compound; symmetry; system; method; defect formation energy [eV]
Mo2Se7TeW2; P3m1; neutral Mo vacancy (next to 6 Se), 36-atom supercell, referenced to the pure elements; MACE-MPA-0+D3(BJ) (machine-learned potential); 3.81